First-principles data

Calculations on the gas-phase dissociative ionization e⁻ + Ir(C5Me5)(cod) → Ir(C5Me5) + cod⁺ + 2 e⁻ (cod: 1,5-cyclooctadiene) with B2GP-PLYP-D3(BJ)//ωB97X-D3(BJ) (remark: not checked against measurements; a ground state's spin is unsure) yield a thermochemical threshold energy at 0 K of 14.13 eV.
With CCSD(T)//ωB97X-D3(BJ), we obtain for the dissociative (e,2e) reaction of gas-phase RuOBr2 leading to neutral RuBr2 and the O⁺ ion (remark: not checked against measurements; a large triples correction; a ground state's spin is unsure; spin-contaminated) a thermochemical threshold energy at 0 K of 17.95 eV.
With r2SCAN-D4//ωB97X-D3(BJ), we obtain for the gas-phase dissociative electron attachment e⁻ + HfF(NMe2)3 → Hf(NMe2)3⁻ + F (remark: not checked against measurements) a thermochemical threshold energy at 0 K of 6.96 eV.
Calculations on the gas-phase dissociative ionization e⁻ + ZrCl3(OEt) → ZrCl3⁺ + OEt + 2 e⁻ with r2SCAN-D4//ωB97X-D3(BJ) (remark: not checked against measurements; a structure keeps a stray imaginary mode) yield a thermochemical threshold energy at 0 K of 12.60 eV.
Calculations on the gas-phase dipolar dissociation e⁻ + Re(NH2) → Re⁺ + NH2⁻ + e⁻ with ωB97M-V//ωB97X-D3(BJ) (remark: not checked against measurements; unsure, as CCSD(T) disagrees) yield a thermochemical threshold energy at 0 K of 9.93 eV.
With r2SCAN-D4//ωB97X-D3(BJ), we obtain for the gas-phase electron-impact dissociative ionization e + AlH3(NH3) → AlH2(NH3)⁺ + H + 2e (remark: not checked against measurements) a thermochemical threshold energy at 0 K of 9.25 eV.
With B2GP-PLYP-D3(BJ)//ωB97X-D3(BJ), we obtain for the dissociative (e,2e) reaction of gas-phase RuH2(PF3)2 leading to neutral RuH(PF3)2 and the H⁺ ion (remark: not checked against measurements) a thermochemical threshold energy at 0 K of 16.46 eV.
Calculations on the gas-phase dissociative ionization e⁻ + Mg(tBu)Cl → Mg(tBu)⁺ + Cl + 2 e⁻ with B2GP-PLYP-D3(BJ)//ωB97X-D3(BJ) (remark: not checked against measurements) yield a thermochemical threshold energy at 0 K of 10.90 eV.